{"formula": "tetragonal Nb2Tl", "sg": "No. 139", "xc": "r²SCAN", "volume [Å³ per atom]": 19.7}
{"formula": "TiNb3B4", "sg": "Cm", "xc": "PET-OMat-S (machine-learned potential)", "formation energy [eV per atom]": -0.80}
{"formula": "half-Heusler HfIrAs", "sg": "No. 216", "xc": "GGA-PBEsol", "highest zone-centre vibration of the computed cell [cm⁻¹]": 215.1}
{"formula": "orthorhombic Al2AsSb", "sg": "No. 31", "xc": "GGA-PBEsol", "bulk modulus [GPa]": 61}
{"formula": "rhombohedral Cd5ZnSSe5", "sg": "No. 146", "case": "+1% (0001) biaxial strain", "xc": "GGA-PBEsol", "remark": "without LO-TO splitting", "highest zone-center phonon [cm⁻¹]": 267}
{"formula": "macedonite (lead(II) titanate)", "case": "+2% (100) biaxial strain", "xc": "r²SCAN", "energy relative to the unstrained cell [meV/atom]": 4.163, "mean in-plane stress, positive in tension [GPa]": 2.417}
{"formula": "SnGeSi4", "sg": "Imm2", "xc": "GGA-PBEsol", "remark": "without LO-TO splitting", "highest zone-center phonon [cm⁻¹]": 458}
{"formula": "cadmium(II) telluride", "case": "+1% strain applied along the [111] axis", "xc": "GGA-PBEsol", "energy relative to the unstrained cell [meV/atom]": 0.538, "uniaxial stress, positive in tension [GPa]": 0.518}